First-principles data

According to PBEsol, orthorhombic Zn3STe2 (C222, orthorhombic) (-1.2% biaxial strain parallel to (001)) has a CBM effective mass of 0.11 m_e.
At the PBEsol level, monoclinic MgSe2O5 (magnesium diselenite) (C2/c, monoclinic) shows a calculated band gap Eg of 3.26 eV.